First-principles data

a free-standing (111) film of 6 cation layers cut from polar orthorhombic (Pca21) HfO2, polar axis c, 1×2 cell, with 2 × (OH⁻ added on the positive face and H⁺ added on the negative face), doped with 2 La for Hf and 1 O vacancy per 90 Å² cell, dopants in the outermost cation layer at the polarization's negative face
functional: r²SCAN on r²SCAN+rVV10 geometries
remark: not checked against measurements; includes a lasting rearrangement of the host
solution energy (hexagonal La2O3 consumed, monoclinic HfO2 formed): -1.048 eV per La

slab model of the monoclinic Hf0.5Zr0.5O2 (-111) surface (P21/c, free-standing, 6 cation layers), Hf and Zr in alternate planes, bare, doped with 1 La for Hf and 1 F for O per 44 Å² cell, dopants in the second cation layer
functional: PBEsol on r²SCAN+rVV10 geometries
remark: not checked against measurements
La substitution energy, hexagonal La2O3 and HF consumed and monoclinic HfO2 and H2O produced: 0.080 eV per La
Δ(E_vac,near − E_vac,far) on doping (faces near to and far from the dopants): 0.44 eV

freestanding ZrO2 membrane with (001) faces and 6 cation layers, derived from the antipolar orthorhombic Pbca polymorph, indexed on a 10.1 × 5.3 × 5.1 Å cell, clean surfaces, 1 La substituting for Zr and 1 interstitial H per 53 Å² cell, dopants in the surface cation layer
functional: LDA on r²SCAN+rVV10 geometries
remark: not checked against measurements; includes a lasting rearrangement of the host
dopant solution energy (H2O and hexagonal La2O3 consumed, monoclinic ZrO2 formed): -2.280 eV per La
Δ(E_vac,near − E_vac,far) on doping (faces near to and far from the dopants): -0.36 eV